formula & symmetry & system & theory & remark & result & observed \\
\hline
trigonal ordered Rb$_{0.5}$K$_{0.5}$CdAs & P$\bar{3}$m1, no. 164 & neutral potassium on the rubidium site, 24-atom supercell & HSE12 & - & computed widest gap near the Fermi level 0.720 eV; computed gap between filled and empty levels 0.720 eV & - \\
trigonal CsAgSnCl6 & P312 & - & AM05 & doubtful & computed widest gap near the Fermi level 2.222 eV & - \\
BiSbSeTe2 & - & phosphorus atom occupying an antimony lattice site (P(Sb)) in a sheet, 1 in 7 & HSE12s & - & computed widest gap near the Fermi level 1.099 eV; computed gap between filled and empty levels 1.099 eV & - \\
SrWO4 & C2/c & In substituting for W, 1 in 4 & HSE06 & - & computed widest gap near the Fermi level 3.043 eV; computed gap between filled and empty levels 0.583 eV; net spin moment of the cell 3 μB; largest spin moment on one atom 0.849 μB & - \\
rhombohedral LaGaO3 & R-3c & - & GW (G₀W₀@HSE06) & - & computed widest gap near the Fermi level 6.181 eV; computed gap between filled and empty levels 6.181 eV & LaGaO3 (orthorhombic perovskite, Pnma): band gap 4.4 eV \\
Ge2PtSe2Te2 & - & gallium atom occupying a germanium lattice site (Ga(Ge)) in a sheet, 1 in 10 & N12-SX & - & computed widest gap near the Fermi level 1.019 eV; largest spin moment on one atom 0.110 μB & - \\
In2GeSiO7 & Cm & Sn substituting for In, 1 in 6 & PBEsol & - & computed widest gap near the Fermi level 2.109 eV; computed gap between filled and empty levels 0.000 eV & - \\
triclinic Cu2ZnIn2S5 & P1 & thallium atom occupying an indium lattice site (Tl(In)) (site 1 of 2), 1 in 8 & r2SCAN+D3(BJ)-ATM+SOC & doubtful & computed widest gap near the Fermi level 0.233 eV & - \\